First-principles data

Formula	Space group	Theory	Result
Fe₃TiC	Pm3̄m	DFT (r2SCAN)	NN Fe–C separation 1.91 angstrom; NN Ti–Fe separation 2.71 angstrom
Al₄GaAu₃Sr₂	P4̄m2	DFT (r2SCAN)	E_f -0.64 eV/atom